Calculated properties

We ran DFT-r2SCAN on a complex of a substitutional C impurity at the O site and a substitutional F impurity at the O site (CO–FO) in monoclinic Ga2O3 (remark: C_O–F_O(+6) may not be converged; C_O(+5) may not be converged) and found that its binding energy (positive if they attract) (C_O(+5) + F_O(+1) → C_O–F_O(+6)) is -1.23 eV.